Calculations on Sc3GaO6 (R3) with PBEsol yield a calculated VBM–CBM gap of 4.29 eV.
Calculations on Ge8S2Se5Te (Pm, monoclinic) (ε_[100] = +1%, uniaxial) with HSE06@PBE yield a calculated VBM–CBM gap of 1.12 eV.